According to HSE06+SOC, a-Ti$_{0.50}$Si$_{0.50}$/Si contact sample 6 with interstitial As in the film (site 3, neighbors: 2 Ti, 6 Si) has a ΔE$_{seg}$ (bulk reference) of 0.313 eV and an electron barrier height shift of 0.0839 eV. According to r2SCAN (CP2K, relaxed), the arsenic diffusion hop along Si³⁺-O-Si³⁺ bridge 14 (∠Si-O-Si = 136°) in model A of the SiO$_2$/Si(111) interface has a formation energy referenced to the atom in crystalline Si of 3.28 eV and a hopping barrier of 0.332 eV. At the BEEF-vdW (VASP) level, oxygen on +1.2%-strained Pd_ML/Ru(0001) shows an O chemisorption energy at 1/4 ML of -0.753 eV, a ΔE$_{ads}$(O, 1/4 → 1/2 ML) of 0.035 eV, a change in work function at a coverage of 1/4 monolayer of 0.95 eV and a perpendicular O vibrational frequency at 1/4 ML of 406 cm^-1. According to a tunnelling model on HSE06+SOC, substitutional B on Si site 2 of plane 5, with 4 Si nearest neighbors, in sample 5 of an amorphous Ti$_{0.50}$Si$_{0.50}$ contact to Si has a log₁₀(ρ$_c$ in Ω·cm²) of -9.27. At the the mean of r2SCAN and BEEF-vdW level, O adsorbed on a Pt/Cu/Pt(111) sandwich structure strained by -0.5% shows an O chemisorption energy at 1/4 ML of -0.745 eV, a ΔE$_{ads}$(O, 1/4 → 1/2 ML) of -0.178 eV and a ΔE$_{swap}$ of the top two layers with O adsorbed of -0.13 eV per atom. At the PET-MAD (a learned potential) level, a Σ3(112) grain boundary in W with F at interstitial site 1, H at interstitial site 3 and substitutional S at the loose site, in a 2-fold supercell shows a segregation energy normalised per defect of -1.62 eV and a grain boundary expansion of 1.15 Å. At the hybrid DFT (HSE06) level, the Si³⁺→O→Ge_Si migration path of As at the (001) Si–SiO$_2$ interface (structure B, Ge at the Si⁴⁺ position, across #10, θ(Si-O-Si) = 138°) shows a final-state energy relative to the initial state of the hop of -1.02 eV and a hopping barrier of 0.286 eV. At the PET-MAD (a learned potential, unrelaxed) level, In for Si in the film (site 8, with 6 Ti and 2 Si as neighbours) at a contact of amorphous Ti0.50(Si,Ge)0.50 on Si0.5Ge0.5, sample 4 shows a ΔE$_{seg}$ (bulk reference) of 0.883 eV. At the PET-MAD (a learned potential) level, a (10$\bar{1}$1) ruthenium grain boundary doped with C interstitially in void 3 and substitutionally on the loosely packed Ru site shows a segregation energy normalised per defect of -0.323 eV, a grain boundary energy of -0.387 J/m2 and a grain boundary expansion of 1.19 Å. According to PET-MAD (a learned potential), Na hopping along O-Sb(for Si⁴⁺)-S(for O) in amorphous SiO2, model D (around 16: Si-O-Si 115° and 123°) has a formation energy referenced to the atom in crystalline Si of -4.47 eV and a final-state energy relative to the initial state of the hop of 0.181 eV. At the PET-MAD (a learned potential) level, a single xenon atom migrating along the O–Si⁴⁺–O linkage around site 5 (Si–O–Si angles 124° and 117°) at the model A Si(111)–SiO$_2$ interface subjected to -2.4% strain shows a formation energy referenced to the atom in crystalline Si of -7.11 eV and a final-state energy relative to the initial state of the hop of 0.0916 eV. At the HSE06+SOC level, substitutional Ga on Si site 4 of plane 4, with 4 Si nearest neighbors, in sample 1 of an amorphous Ti$_{0.33}$Si$_{0.67}$ contact to Si shows a ΔE$_{seg}$ (bulk reference) of -0.498 eV and an electron barrier height shift of 0.752 eV. At the PET-MAD (a learned potential) level, O/Pt(1 ML)/Ir/Ag(111) (ε = +2%) shows an O chemisorption energy at 1/4 ML of -2.75 eV, a ΔE$_{ads}$(O, 1/4 → 1/2 ML) of -2.19 eV, a ΔE$_{ads}$(O, 1/2 → 1 ML) of -1.47 eV and a perpendicular O vibrational frequency at 1/4 ML of 374 cm^-1. At the PET-MAD (a learned potential) level, oxygen on +1.5%-strained Pt_ML/Re(0001) shows an O chemisorption energy at 1/4 ML of -1.63 eV, a ΔE$_{ads}$(O, 1/4 → 1/2 ML) of -1.02 eV, a ΔE$_{ads}$(O, 1/2 → 1 ML) of 0.104 eV and a perpendicular O vibrational frequency at 1/4 ML of 398 cm^-1. According to HSE06 (CP2K, on relaxed structures), Pt hopping along Si⁴⁺-O-Si⁴⁺ in amorphous SiO2, model A (across 5: Si-O-Si 125°) has a final-state energy relative to the initial state of the hop of 0.480 eV and a hopping barrier of 1.90 eV. According to PET-MAD (a learned potential), O adsorbed on an Ir/Os/Ir(111) sandwich structure strained by -4.4% has an O chemisorption energy at 1/4 ML of -2.18 eV, a ΔE$_{ads}$(O, 1/4 → 1/2 ML) of -1.86 eV, a ΔE$_{ads}$(O, 1/2 → 1 ML) of -0.391 eV and a perpendicular O vibrational frequency at 1/4 ML of 527 cm^-1. At the PET-MAD (a learned potential, unrelaxed) level, substitutional Sb on Si site 2 (1 Ge and 3 Si neighbors) in layer 3 of the a-Ti$_{0.33}$(Si,Ge)0.67/Si$_{0.5}$Ge$_{0.5}$ interface (sample 4) shows a ΔE$_{seg}$ (bulk reference) of -0.187 eV. At the r2SCAN (our DFT code, unrelaxed) level, antimony replacing silicon at site 2 (surrounded by 1 Ti and 4 Si) in atomic plane 2 of sample 7 of an amorphous Ti$_{0.50}$Si$_{0.50}$ contact on silicon shows a ΔE$_{seg}$ (bulk reference) of -0.561 eV and an electron barrier height shift of -0.225 eV. At the PET-MAD (a learned potential) level, P hopping along Si²⁺-O-Si²⁺ at a thick Si(001)/SiO2 interface, model D (across 19: Si-O-Si 147°) at +0.5% strain shows a formation energy referenced to the atom in crystalline Si of 3.04 eV and a final-state energy relative to the initial state of the hop of -0.0577 eV. According to the mean of r2SCAN and BEEF-vdW, chemisorbed oxygen on Mo(110) with +1% lattice strain has an O chemisorption energy at 1/4 ML of -4.29 eV, a ΔE$_{ads}$(O, 1/4 → 1/2 ML) of -3.99 eV, a ΔE$_{ads}$(O, 1/2 → 1 ML) of -3.46 eV, a change in work function at a coverage of 1/4 monolayer of 0.03 eV, a perpendicular O vibrational frequency at 1/4 ML of 474 cm^-1 and a ΔE$_{swap}$ of the top two layers with O adsorbed of 0.00 eV per atom. At the PET-MAD (a learned potential) level, O/Ni(1 ML)/Zn/Pt(111) (ε = +3%) shows an O chemisorption energy at 1/4 ML of -4.32 eV, a ΔE$_{ads}$(O, 1/4 → 1/2 ML) of -3.67 eV, a ΔE$_{ads}$(O, 1/2 → 1 ML) of -1.87 eV and a perpendicular O vibrational frequency at 1/4 ML of 295 cm^-1. According to LDA (CP2K, unrelaxed, minimal basis), a Σ3(112) tungsten grain boundary modeled in a 2-fold supercell with an interstitial carbon impurity at site 1 has a specific resistance AR of 0.4667 fΩ m². At the LDA (SIESTA, unrelaxed, minimal basis) level, the Rh Σ11(113) grain boundary with C at interstitial site 1 shows a specific resistance AR of 0.3129 fΩ m². At the PET-MAD (a learned potential) level, a Σ9(114) boundary in molybdenum with oxygen segregated to interstitial site 3 shows a segregation energy normalised per defect of -2.60 eV and a grain boundary expansion of 0.471 Å.